- AlFeCr [P4/nmm]: r2SCAN largest atomic moment 2.58 μB, magnetisation 0.00 T, size of the spin polarisation at Fermi level 0.00 %, lead of parallel spins over the best other order -139 meV per magnetic atom
- Ti2Mn3Ga [P63/mmc]: r2SCAN calculated band gap 0.00 eV
- In$_8$As$_7$P [F-43m]: r²SCAN+rVV10 net magnetic moment 0.00 μB per atom
- In$_2$SbSe$_5$ [P3m1]: r²SCAN+rVV10 net magnetic moment 0.00 μB per atom
- IrNi$_{11}$ [P-3m1]: r2SCAN shear modulus 113 GPa, Young's modulus 290 GPa
- BeNaSb [P6$_3$/mmc]: r2SCAN density 3.68 g/cm³, cohesive energy 2.78 eV/atom [experiment: density = 3.71 g/cm³ (Ni2In type, directly measured density)]
- Ru$_2$MnTa [Fm-3m]: r2SCAN lead of parallel spins with both orders on one structure -10.6 meV per magnetic atom, change of the lead of parallel spins for each 1% more volume -1.99 meV per magnetic atom, excess volume of parallel spins over the opposed order -0.23 %, size of the moments with parallel spins over that in the opposed order 0.98
- V2MoO4 [P4122]: r²SCAN+U lead of the best altermagnetic order over the best other -12.5 meV per magnetic atom